Computed values

PET-MAD-S 1.6 (machine-learned potential) predicts that YScPd2 in P4/mmm (remark: without LO-TO splitting) has a highest Γ-point phonon frequency of 222 cm^-1.
PBEsol predicts that Ba2SrMg in P4/mmm has a minimum optical phonon frequency ω$_{min}$ at the Γ point (imaginary modes negative) of 57.06 cm^-1.
HISS gives the (001) surface of MgZnS2 in Pnma (20.6 Å film) a computed energy band gap of 3.8 eV.
r2SCAN+D3(BJ) gives the F$_{\mathrm{S}}$ defect in WMoSSe$_{3}$ in R3m (1 in 4) (remark: doubtful) a total magnetic moment per cell of 0.125 μB and a maximum site-projected spin moment of 0.043 μB.
PBEsol gives a (10$\bar{1}$1)-oriented Na$_{2}$ThAs$_{2}$ surface in P$\bar{3}$m1 (13.7 Å film) an electron affinity of 4.3 eV.
PBEsol predicts that a (100)-oriented film of LaAu$_{3}$Al$_{3}$ (about 9 Å thick (on the ordered crystal's own axes), with Ga for the outermost Al) has an electronic DOS in a window of about ±0.2 eV centered on the Fermi energy of 0.466 states/eV per atom.
r2SCAN+rVV10 predicts that the O$_{\mathrm{i}}^{0}$ defect in Mg$_{3}$Zn$_{5}$S$_{5}$Te$_{3}$ in P3m1 (48-atom cell) (remark: doubtful) has a total magnetic moment per cell of 0.413 μB and a maximum site-projected spin moment of 0.070 μB.
LDA gives In2Ga2S3Se3 in R3 (remark: doubtful: it includes the strain energy of another functional's geometry) an E$_{f}$ of -0.5 eV atom⁻¹.
HSE06 gives CoRh$_{3}$As$_{4}$P$_{4}$ in P1 a median energy of optical transitions of 3.932 eV and a mixing energy relative to RhAsP and CoAsP in the P21/c structure of 15.71 meV/atom.
PBEsol predicts that the H$_{\mathrm{i}}^{0}$ defect in alpha-tin difluoride (48-atom cell) has a computed largest gap near E$_{F}$ of 2.233 eV and a computed gap between the highest occupied and lowest unoccupied levels of 0.370 eV.
EV93 predicts that a two-dimensional (2D) nanosheet of TaMoS$_{2}$Se$_{2}$ in P2/m (1 layer) (remark: doubtful) has a work function φ of 5.5 eV.
v2-sregTM gives a (110)-oriented Hf$_{5}$CoZn$_{4}$ surface in P4/mmm (9.1 Å film) an electronic DOS in a window of about ±0.2 eV centered on the Fermi energy of 0.872 states/eV per atom.